Calculated properties

| Formula | Symmetry | Theory | Result |
|---|---|---|---|
| Rb3KI4 | P2/c, #13 | r²SCAN+rVV10 | nearest neighbours (K–I) 3.55 Å; nearest neighbours (Rb–I) 3.61 Å |
| SrAg4Al9 | I4/mcm, #140 | r²SCAN | nearest neighbours (Ag–Al) 2.65 Å; nearest neighbours (Al–Al) 2.69 Å; nearest neighbours (Sr–Al) 3.66 Å |
| RhPdAuSn | F-43m, #216 | r²SCAN | nearest neighbours (Pd–Au) 2.77 Å; nearest neighbours (Rh–Sn) 2.77 Å |
| Y6CoTe5 | C2/m, #12 | r²SCAN+rVV10 | nearest neighbours (Y–Co) 2.63 Å; nearest neighbours (Y–Te) 3.09 Å |
| CuPtTaO6 | P42nm | r²SCAN | nearest neighbours (Ta–O) 1.96 Å; nearest neighbours (Cu–O) 1.97 Å; nearest neighbours (Pt–O) 1.97 Å |
| HgZnS2 | R3m | r²SCAN | nearest neighbours (Zn–S) 2.31 Å; nearest neighbours (Hg–S) 2.52 Å |
| Ba3Mg3Ag8 | Immm, #71 | r²SCAN | nearest neighbours (Mg–Ag) 2.82 Å; nearest neighbours (Ba–Ag) 3.40 Å |
| Ca4CuIn12 | Im-3m, #229 | r²SCAN | nearest neighbours (Cu–In) 2.65 Å; nearest neighbours (In–In) 3.16 Å; nearest neighbours (Ca–In) 3.35 Å |
| SrRhBi | P21/c, #14 | r²SCAN+rVV10 | nearest neighbours (Rh–Bi) 2.61 Å; nearest neighbours (Sr–Rh) 3.04 Å |
| La2Rh3Ir | R-3m, #166 | r²SCAN | nearest neighbours (Rh–Ir) 2.71 Å; nearest neighbours (Rh–Rh) 2.71 Å; nearest neighbours (La–Rh) 3.18 Å |
| Sr2PtGa3 | P63/mmc, #194 | r²SCAN | nearest neighbours (Pt–Ga) 2.70 Å; nearest neighbours (Sr–Ga) 3.19 Å |
| V4GaGeC2 | P-6m2, #187 | r²SCAN | nearest neighbours (V–C) 2.02 Å; nearest neighbours (V–Ge) 2.60 Å; nearest neighbours (V–Ga) 2.69 Å |